Task: estimate the DFT (r2SCAN) result for Ge1 Hf1 in Fm-3m, no. 225.
Answer: electron-phonon coupling constant λ 0.219 and electrons' mean free path at 300 K 13.35 nm

Task: estimate the PET-OMat-S (machine-learned potential) result for Co1 Ni1 Pt1 Si3 in R3m, no. 160.
Answer: shear modulus (Hill average) 17.21 GPa, Young's modulus (Hill average) 49.72 GPa, elastic constant C11 185.6 GPa, elastic constant C12 153.4 GPa, elastic constant C13 137.6 GPa and elastic constant C33 145.2 GPa

Task: estimate the hybrid DFT (HSE06) result for Au1 N1 Ti3 in Pm-3m, no. 221 (+3% biaxial strain in the (001) plane).
Answer: volume 14.3 Å³/atom

Q: What does LC-ωPBE give for palmierite-type strontium orthovanadate (-1.5% biaxial strain in the (10-10) plane)?
A: The calculated band gap is 10.82 eV.
Experiment gives unstrained Sr3V2O8 (rhombohedral, R-3m) an optical gap of 3.85 eV (fundamental absorption boundary, optical absorption).

Q: What does DD-PBE0 give for orthorhombic silicon(IV) sulfide (-1.5% uniaxial strain along [010])?
A: The calculated band gap is 4.49 eV.

Task: estimate the hybrid DFT (HSE06) result for S1 Se1 Te2 Zr2 in P3m1, no. 156 (-3% biaxial strain in the (0001) plane, other dimensions held).
Answer: calculated band gap 0.00 eV

Q: What does DFT (PBEsol) give for Pb4 S1 Se2 Te1 in Cm, no. 8 (remark: without LO-TO splitting)?
A: The top optical phonon is 173 cm-1.

Q: What does HSEsol give for C2 Ge1 Si9 in Pmm2, no. 25 (+1.6% uniaxial strain along [100])?
A: The density of states within about 0.4 eV of the Fermi level is 0.031 states/eV per atom, the energy relative to the unstrained cell is 2.555 meV/atom and the uniaxial stress, positive in tension is 3.060 GPa.